DFT results

* TiN (space group Fm-3m), ordered alloy with Ta on 1 of 8 Ti sites, neutral Ti7TaN8 cell of symmetry Fm-3m, in tension along [100], other stresses relaxed: DFT (r2SCAN) d_min(Ti–N) at peak stress (neighbor pairs of the unstrained lattice) 2.07 Å, maximum Ti–N bond length at peak stress (bonds as defined in the unstrained crystal) 2.46 Å, d_min(Ta–N) at peak stress (neighbor pairs of the unstrained lattice) 2.11 Å, maximum Ta–N bond length at peak stress (bonds as defined in the unstrained crystal) 2.33 Å